Within TASK on r2SCAN+rVV10 geometries, γ-InSe (R3m) with Sn on 2% of the In sites (3.4×10²⁰ cm⁻³) (bulk layered crystal, periodic array of neutral dopants, site beside 3 Se and 1 In (in its layer's upper half, along z), at the undoped r2SCAN+rVV10 lattice, site symmetry m, no spin-orbit coupling) (remark: not checked against measurements; another form is close in energy, and other methods may prefer it) is found to have a doping-induced shift of the lowest sublevel of the split E_c (minority spin, ↓) of -0.140 eV, a spectral weight of the lowest minority-spin CBM-derived level of 68 %, a ΔE_CBM (doped − undoped, 2nd-lowest sublevel, minority spin) of 0.214 eV and a spectral weight of the 2nd-lowest sublevel of the split CB edge for minority spin of 30 %. Within TASK on r2SCAN geometries, MgZnO2(Pmc21):Zr_Zn 6.25%, 1.3×10²¹ cm⁻³ (ordered alloy supercell, periodic charge-neutral doping, pristine r2SCAN lattice constants, SOC not included) (remark: not checked against measurements; the conduction band edge is ill-defined) is found to have a ΔE of the lowest split CBM level (doped minus undoped) of -0.807 eV, an unfolding weight of the lowest-energy CBM sublevel of 47 %, a shift of the second-lowest split CBM level upon doping of 0.726 eV and a spectral weight of the second-lowest level of the split conduction band edge of 46 %. Within TASK on r2SCAN geometries, InSb (F-43m) with N replacing 6.25% of the Sb atoms (9.0×10²⁰ cm⁻³) (regular array of uncharged dopant atoms, r2SCAN+rVV10-optimized cell of the undoped host, spin-orbit effects omitted) (remark: not checked against measurements; the doped cell's gap is inverted; the doped cell is a semimetal) is found to have a ΔE of the lowest split CBM level (doped minus undoped) of -0.846 eV, an unfolding weight of the lowest-energy CBM sublevel of 69 %, a shift of the second-lowest split CBM level upon doping of 1.518 eV and a spectral weight of the second-lowest level of the split conduction band edge of 26 %. Within LAK on r2SCAN geometries, GaSb (F-43m) with Sn replacing 3.12% of the Ga atoms (5.5×10²⁰ cm⁻³) (regular array of uncharged dopant atoms, r2SCAN+rVV10-optimized cell of the undoped host, spin-orbit effects omitted) (remark: not checked against measurements) is found to have a ΔE of the lowest split CBM level (doped minus undoped) of -0.086 eV, an unfolding weight of the lowest-energy CBM sublevel of 53 %, a shift of the second-lowest split CBM level upon doping of -0.012 eV and a spectral weight of the second-lowest level of the split conduction band edge of 45 %. Within TASK on r2SCAN geometries, BAs (F-43m) with Si on 1.56% of the B sites (5.7×10²⁰ cm⁻³) (periodic array of neutral dopants, at the undoped r2SCAN lattice, no spin-orbit coupling) (remark: not checked against measurements) is found to have a ΔE of the lowest split CBM level (doped minus undoped) of -0.081 eV, an unfolding weight of the lowest-energy CBM sublevel of 87 %, a shift of the second-lowest split CBM level upon doping of -0.029 eV and a spectral weight of the second-lowest level of the split conduction band edge of 12 %. Within TASK on r2SCAN geometries, InGaZnO4 (R3m) with Ce on 6.25% of the Ga sites (7.7×10²⁰ cm⁻³) (crystal with Ga and Zn in separate layers, periodic array of neutral dopants, at the undoped r2SCAN lattice, no spin-orbit coupling) (remark: not checked against measurements; its carriers are neither clearly free nor bound; the conduction band edge is ill-defined) is found to have a doping-induced shift of the lowest sublevel of the split conduction band edge (majority spin) of 0.013 eV, a spectral weight of the lowest level arising from conduction-band-edge splitting in the majority-spin channel of 82 %, a 2nd-lowest majority-spin CBM sublevel shift (doped minus undoped) of 0.557 eV and a w_2 of the split conduction band minimum (majority spin) of 13 %. 4H-SiC (P63mc) with Be on 2.78% of the C sites (1.3×10²¹ cm⁻³) (periodic array of neutral dopants, site beside 4 Si (quasi-cubic), at the undoped r2SCAN lattice, site symmetry 3m, no spin-orbit coupling) was studied in r2SCAN (remark: not checked against measurements; another form is close in energy, and other methods may prefer it), where its doping-induced shift of the lowest sublevel of the split E_c (minority spin, ↓) equals 0.089 eV, its spectral weight of the lowest minority-spin CBM-derived level equals 60 %, its ΔE_CBM (doped − undoped, 2nd-lowest sublevel, minority spin) equals 0.278 eV and its spectral weight of the 2nd-lowest sublevel of the split CB edge for minority spin equals 35 %. Within r2SCAN, MgZnO2(Pmc21):Ge_Mg 6.25%, 1.3×10²¹ cm⁻³ (ordered alloy supercell, periodic charge-neutral doping, pristine r2SCAN lattice constants, SOC not included) (remark: not checked against measurements; the conduction band edge is ill-defined) is found to have a ΔE of the lowest split CBM level (doped minus undoped) of -1.407 eV, an unfolding weight of the lowest-energy CBM sublevel of 27 %, a shift of the second-lowest split CBM level upon doping of 0.441 eV and a spectral weight of the second-lowest level of the split conduction band edge of 70 %.